r2SCAN run on Ti₃InO [Imma] finished: nearest-neighbour Ti–O distance = 2.03 Å, nearest-neighbour Ti–In distance = 2.92 Å
r2SCAN run on Y₃CoIn₃Si₂ [P6̄2m] finished: (ρλ)_max (worst transport axis) = 39.6 ×10⁻¹⁶ Ω m²